Task: estimate the DFT (LDA) result for RbOsOBr4 (C2/m, #12).
Answer: calculated energy band gap 0.00 eV

Q: What does DFT (PBEsol) give for Ru6CuRhAl16 (C2/m) (+2% biaxial strain in the (001) plane)?
A: The calculated energy band gap is 0.00 eV.